Simulation summary

According to DFT (r2SCAN), orthorhombic Ba₃SiO (space group No. 74) has an energy of formation of -1.42 eV per atom. According to DFT-PBEsol, monoclinic Pb₂CdSn₃S₆ (space group No. 12) has a shear modulus (Hill average) of 24.80 GPa, a Young's modulus (Hill average) of 64.40 GPa, a Poisson's ratio (Hill average) of 0.298, a longitudinal speed of sound in a polycrystal of 3.730 km/s and a transverse speed of sound in a polycrystal of 1.999 km/s. At the r2SCAN+SOC level, monoclinic TaNbPt₂Au₈ (space group No. 12) shows a density of states within about 0.4 eV of the Fermi level of 0.632 states/eV per atom. According to PET-MAD-S 1.6 (machine-learned potential), orthorhombic Rh₂PtCu₃ (space group No. 38) ([100]–[010] shear strain: +2.25%) has an energy relative to the unstrained cell of 2.209 meV/atom and a shear stress of 2.434 GPa.